DFT (PBEsol) run on B2 NiSi [Pm-3m] finished: density = 6.519 g/cm3, average nearest-neighbor distance = 2.430 Å, cell parameter a = 2.806 Å, Si-site bond length averaged over the 8 nearest neighbours = 2.430 Å [observed: NiSi (orthorhombic, Pnma): density 5.97 g/cm³ (calculated from X-ray lattice constants)]